First-principles data

According to r²SCAN, carbon on the oxygen site in monoclinic hafnia (O site, CN = 4 (Hf), d_avg = 2.20 Å, M = 1 μB (q = +1), 0 μB (q = 0), metastable at q = +1) (remark: one charge is never the lowest (negative U); the spin is unsure) has a mass-weighted displacement ΔQ between the charge states (+1/0) of 2.92 amu^½ Å and a largest displacement of an atom between the charge states (+1/0) of 0.17 Å.
According to r²SCAN+rVV10, a C atom (bonded to 3 H and C) of gaseous (ethyldimethylamine)trihydridoaluminium (AlH3(NEtMe2)) (isolated molecule) has a bond length C-H of 1.09 Å and a bond length C-C of 1.51 Å.
According to PBEsol, Pd_Cu at the 1/2⟨110⟩ edge dislocation in copper [No. 225] (1/2⟨110⟩(111) slip system, dislocation line along ⟨112⟩, one defect every 8.7 Å along the dislocation) has a distance from Pd to its nearest atom (at the core) of 2.5 Å, a Löwdin charge of Pd (at the core) of -0.20 e, a distance of its best site from the core's centre of 5.5 Å and an excess Voronoi volume of its best site in the clean core of 5.8 %.
At the r²SCAN level, a nitrogen monovacancy in β-silicon nitride (N site in a shell of 3 Si, mean radius 1.73 Å, charge states +1 and 0 with net moments of 0 μB and 1 μB respectively) (remark: such values missed their lab check) shows a relaxation energy (charge +1, from the geometry of charge 0) of 0.98 eV, a Huang Rhys factor (charge +1, from the geometry of charge 0) of 24, an effective phonon energy (charge +1, along the +1/0 configuration coordinate) of 34 meV, a relaxation energy (charge 0, from the geometry of charge +1) of 1.09 eV, a Huang Rhys factor (charge 0, from the geometry of charge +1) of 23 and an effective phonon energy (charge 0, along the +1/0 configuration coordinate) of 41 meV.
According to r²SCAN, an O atom (bonded to 2 In and 1 Zn; 2.49 Å from the defect) at interstitial H (charge -1; as H on metal; nearest metals Zn at 1.6 Å, In at 2.1 Å, Zn at 2.5 Å, Ga at 2.5 Å and Zn at 3.2 Å) in amorphous mixed oxide of indium, gallium and zinc in the atomic proportions 2:1:2 (remark: such values missed their lab check; a learned potential made the glass; usually not the lowest form at this charge; includes a lasting rearrangement of the glass) has a quadrupole coupling C_Q of ¹⁷O of 4.96 MHz and a field-gradient asymmetry η of 0.45.
According to optB88-vdW//rev-vdW-DF2, the reaction Me-amd* → CH3NC(CH3)NCH2* + H* on Ru(10-15) (Me-amd: N,N'-dimethylacetamidinate) (remark: not checked against measurements) has a reaction energy (each species adsorbed separately) of -0.10 eV.
At the scalar-relativistic r²SCAN level, a two-atom system of uncharged Li and N in free space (lowest electronic state found, unrestricted calculation) shows an expectation value of S² (0.6 Å apart) of 0.00, an expectation value of S² (0.7 Å apart) of 0.00, an expectation value of S² (0.8 Å apart) of 0.00, an expectation value of S² (0.9 Å apart) of 0.00, an expectation value of S² (1 Å apart) of 0.00 and an expectation value of S² (1.1 Å apart) of 2.01.
According to rev-vdW-DF2, (10-11)-oriented, silicon-terminated hexagonal MoSi2 with an atomic hydrogen overlayer (simulation cell of 1.07 nm² in the surface plane) (remark: not checked against measurements) has a mean formation energy per adsorbate (0.9 per nm², against H2(g)) of -0.45 eV, a mean formation energy per adsorbate (3.7 per nm², against H2(g)) of -0.39 eV, a mean formation energy per adsorbate (5.6 per nm², against H2(g)) of -0.34 eV, a mean formation energy per adsorbate (11.2 per nm², against H2(g)) of -0.27 eV, a mean formation energy per adsorbate (13.1 per nm², against H2(g)) of -0.24 eV and a mean formation energy per adsorbate (15.0 per nm², against H2(g)) of -0.23 eV.
At the r²SCAN on r²SCAN+rVV10 geometries level, an O atom (bonded to H and C; donating an H bond to N) of intact adsorbed EtCOOH on bare TiN(100) (coverage 0.86 per nm²) (remark: at best metastable, as a reacted form is lower; the hole is probably overscreened in this small cell) shows a Bader charge of O (with the core hole, counting its charge) of -0.78 e and an adsorbate's gain of Bader electrons with the core hole (which overstates the charge transfer) of 0.69.
At the r²SCAN level, wurtzite Al0.67Sc0.33N alloyed with Y at 8.33% of the cation sites (ε = +1% (biaxial), (0001) film, Al28Sc16Y4N48 SQS supercell, collective wurtzite-to-wurtzite inversion via the layered-hexagonal geometry) shows a spontaneous polarization (half the charge switched along c) of 95.4 μC/cm².
According to PBEsol ΔSCF on r²SCAN+rVV10 geometries, a surface Si atom (bonded to 3 Co and 2 Si, and to Cl and Hf of the adsorbate; 0.1 Å below the adsorbate-free surface's top heavy atom; one of 2 alike) beside reacted HfCl4 (split into Cl3Hf (on Co and Si) and Cl (on Co and Si)) on clean CoSi2(111) surface with Si–Co–Si trilayer termination (coverage = 0.91/nm2) (remark: its lab check passed, but had no case like this; other products may be lower) has a core-level Si 2p3/2 binding energy (from the Fermi level, calibrated to one measured line) of 99.65 eV and a core-level Si 2p3/2 binding-energy shift (relative to the substrate's own line) of 0.07 eV.
At the ωB97M-V//ωB97X-D3(BJ) level, the gas-phase dissociative electron attachment e⁻ + SiH3(hmds) → SiH3 + hmds⁻ (hmds: bis(trimethylsilyl)amido) (remark: not checked against measurements) shows a thermochemical threshold energy at 0 K of 2.02 eV.
According to r²SCAN-D4/SMD//B3LYP-D4 with no outer waters, the aqueous conversion of [Sn(C2H8N2)(H2O)2]²⁺ (distorted seesaw, singlet, ligand bound by 2 amine N) to [Sn(C2H9N2)(OH)(H2O)2]²⁺ (seesaw, singlet, ligand bound by 1 amine N, protonated at amine N) (balanced by liquid water; ligand, in any protonation state: ethylenediamine) (remark: not checked against measurements) has a standard Gibbs energy change at 25 °C of 6.0 kJ/mol.
According to transition-state theory on r²SCAN+rVV10, the reaction MoOCl4 → MoOCl3* + Cl* on native-oxide model for ruthenium consisting of a disordered RuO2 layer on Ru(0001) with 3.8 OH per square nanometre (10 Pa gas pressure, 1.57 nm² cell) (remark: this method missed its lab check on sticking probabilities; a lower path may exist; a structure isn't fully relaxed; includes a rearrangement of the surface; its electronic state is in doubt; one patch of a glass that a learned potential made; the product can fall back, so it assumes a further step that takes 1 s; with estimated vibrations) has a log10 of the net rate per site in s⁻¹, ignoring competing reactions (150 °C) of -5.7, a log10 of the net rate per site in s⁻¹, ignoring competing reactions (250 °C) of -4.7, a log10 of the net rate per site in s⁻¹, ignoring competing reactions (350 °C) of -4.0 and a log10 of the net rate per site in s⁻¹, ignoring competing reactions (450 °C) of -3.5.
According to B2GP-PLYP-D3(BJ)//ωB97X-D3(BJ), the gas-phase dissociative electron attachment e⁻ + AlBr2I → AlBrI⁻ + Br (remark: not checked against measurements) has a thermochemical threshold energy at 0 K of 1.62 eV.
At the ωB97M-V//ωB97X-D3(BJ) level, the gas-phase bond fission of HfF(OH)3 yielding Hf(OH)3 + F (remark: not checked against measurements) shows a bond dissociation energy at 0 K of 6.95 eV.
According to rev-vdW-DF2, HNEtMe adsorbed on bare cubic TaN(100), distorted (non-dissociative adsorption, θ = 0.65 nm⁻²) (remark: the same calculation in r2SCAN+rVV10 missed its lab check; the thin slab distorts; the surface is metastable, as it has a lower form) has an adsorption energy (negative if bound) of -1.43 eV.
At the HSE06 on r²SCAN+rVV10 geometries level, single-layer In2Se3 (α-In2Se3 prototype) (biaxially strained by +2%, initialized in a polar state and then relaxed, six-coordinate metal layer above the four-coordinate one) (remark: not checked against measurements) shows an out-of-plane 2D polarization (positive upward) of -12.00 pC/m and an electrostatic potential step (vacuum above minus below) of -1.355 V.
According to r²SCAN, nickel monoaluminide [No. 221] (under uniaxial tension along [100], all other stress components relaxed) has a transverse strain (perpendicular to the load and to [010], at 15% tensile strain) of -5.5 %, a transverse strain (perpendicular to the load and to [010], at 17.5% tensile strain) of -6.3 %, a transverse strain (perpendicular to the load and to [010], at 20% tensile strain) of -7.1 %, a transverse strain (perpendicular to the load and to [010], at 22.5% tensile strain) of -7.9 %, a transverse strain (perpendicular to the load and to [010], at 25% tensile strain) of -8.5 % and a transverse strain (perpendicular to the load and to [010], at 27.5% tensile strain) of -9.1 %.
At the HSE06 at r²SCAN's lattice level, scandium on the aluminum site next to a hydrogen interstitial defect in wurtzite aluminum nitride (charge -1, Cs symmetry, local vibrational mode: the 3rd highest of 3) shows a harmonic wavenumber of 1291 cm-1.
According to PBE0-D3(BJ)//ωB97X-D3(BJ), the reaction SnFBr(g) + e⁻ → SnBr⁻(g) + F(g) (remark: not checked against measurements) has a thermochemical threshold energy at 0 K of 3.47 eV.
At the HSE06 level, a titanium monovacancy in tetragonal STO [No. 140] (q = -3, S = 1/2, approximately C1 symmetry) (remark: this charge is never the stable one; some of the distortion may be the host's own) shows a net spin on all the O atoms of 1.05 electrons, a net spin on all the Sr atoms of -0.01 electrons and a net spin on all the Ti atoms of -0.04 electrons.
According to transition-state theory with Eckart tunneling on PBE0-D3(BJ)//ωB97X-D3(BJ), the vapor-phase reaction between Cu(dmap)2 and a free H atom that yields Cu(CH3N(CH2)CH2CH(CH3)O)(dmap) and H2 (dmap: 1-dimethylamino-2-propoxide) (remark: not checked against measurements; spin-contaminated) has a log10 of the rate constant in cm³ molecule⁻¹ s⁻¹ (100 °C, high-pressure limit) of -13.1, a log10 of the rate constant in cm³ molecule⁻¹ s⁻¹ (200 °C, high-pressure limit) of -12.7, a log10 of the rate constant in cm³ molecule⁻¹ s⁻¹ (300 °C, high-pressure limit) of -12.4 and a log10 of the rate constant in cm³ molecule⁻¹ s⁻¹ (400 °C, high-pressure limit) of -12.2.
According to r²SCAN, the 12 non-hydroxyl O atoms (those within 4 Å of the defect) at interstitial H (charge +1; as a hydroxyl; nearest metals Ga at 2.4 Å, Ga at 2.5 Å, Ga at 2.8 Å, Ga at 3.3 Å and Ga at 3.3 Å) in glassy Ga2O3 (remark: not checked against measurements; a learned potential made the glass; includes a lasting rearrangement of the glass; without the cell's charged background, about 0.2 eV higher per unit of positive charge) has a mean initial-state O 1s binding-energy shift (relative to the same atoms without the defect) of 0.08 eV.